MgY2Cu2 (No. 127) / PBEsol / average DOS within approximately ±0.4 eV of the Fermi level: 0.867 states/eV per atom
ordered Hf0.5Zr0.5N (No. 187), Ti_{Hf} defect, substitution level 1/9 / PBEsol / average DOS within approximately ±0.4 eV of the Fermi level: 0.265 states/eV per atom
WVS2Se2 (P1) / r2SCAN+D3(BJ) / average DOS within approximately ±0.4 eV of the Fermi level: 0.496 states/eV per atom
W3RhB3 (No. 63), V_{W}⁰ defect (4-fold site), calculated in a cell of 42 atoms / r2SCAN / average DOS within approximately ±0.4 eV of the Fermi level: 0.386 states/eV per atom
Y4SiSbTe2 (No. 10) / r2SCAN / average DOS within approximately ±0.4 eV of the Fermi level: 0.283 states/eV per atom
Zr2Ti3NbN6 (No. 25), V_{N}⁰ defect (site 6 of 6), calculated in a cell of 48 atoms / r2SCAN+D3(BJ)-ATM / average DOS within approximately ±0.4 eV of the Fermi level: 0.412 states/eV per atom
Pd2Sn (Pnma), W substituting for Sn, 1 in 8 / r2SCAN+SOC / average DOS within approximately ±0.4 eV of the Fermi level: 0.454 states/eV per atom
Sr5Al6 (P-6m2), Hf substituting for Sr (14-fold site), 1 in 20 / r2SCAN+SOC / average DOS within approximately ±0.4 eV of the Fermi level: 0.513 states/eV per atom
SrPtZn (No. 62), Pd_{Pt} defect, substitution level 1/8 / BEEF-vdW / average DOS within approximately ±0.4 eV of the Fermi level: 0.339 states/eV per atom
NpAs2 (No. 129), As_{i}⁰ defect, calculated in a cell of 24 atoms / LDA / average DOS within approximately ±0.4 eV of the Fermi level: 1.966 states/eV per atom / spin polarisation near the Fermi level: 76.63 % / net spin magnetic moment per cell: 24.15 μ_B / largest local magnetic moment (spin contribution): 3.100 μ_B
Cs2AgPbCl6 (I4/m) / LDA / average DOS within approximately ±0.4 eV of the Fermi level: 0.171 states/eV per atom
NiAuTe4 (No. 10), Al_{Au} defect, substitution level 1/4 / HSE06 / average DOS within approximately ±0.4 eV of the Fermi level: 0.408 states/eV per atom
SrAg5 (No. 216), O_{i}⁰ defect, calculated in a cell of 24 atoms / LDA / average DOS within approximately ±0.4 eV of the Fermi level: 0.347 states/eV per atom
ZrNiCuSi2 (No. 119), Nb_{Zr} defect, substitution level 1/5 / LDA / average DOS within approximately ±0.4 eV of the Fermi level: 0.295 states/eV per atom
La6Sn2NO (No. 225), Bi_{Sn} defect, substitution level 1/8 / r2SCAN+SOC / average DOS within approximately ±0.4 eV of the Fermi level: 0.786 states/eV per atom
gamma′-Pt3Al / r2SCAN / average DOS within approximately ±0.4 eV of the Fermi level: 0.572 states/eV per atom / isotropic shear modulus μ (Hill approximation): 101.5 GPa / Young's modulus (Voigt–Reuss–Hill average): 268.2 GPa / elastic constant C11: 352.6 GPa / elastic constant C12: 197.6 GPa / elastic constant C44: 121.7 GPa